First-principles data

We ran PET-MAD-S 1.6 (machine-learned potential) on Ti₃Ru₄Cu [R3̄m, No. 166] and found that its lowest optical phonon at the zone centre (negative if imaginary) is 129.8 cm⁻¹.
We ran N12 on Ba4SbCl5 [Immm] (remark: doubtful: it includes the strain energy of another functional's geometry) and found that its formation energy is -2.1 eV per atom.
When YCu2Sn [I4/mmm] (on the lattice of YRh2Sn) is calculated with vdW-DF2, the density of states within about 0.2 eV of the Fermi level is 0.377 states/eV per atom and the mean Fermi velocity is 7.141 10⁵ m/s.
We ran GGA-PBEsol on VMoP₂ [Pmm2, No. 25] (1/1 SL) and found that its longitudinal speed of sound in a polycrystal is 7.845 km/s, its transverse speed of sound in a polycrystal is 4.617 km/s and its elastic Debye temperature is 639.4 K.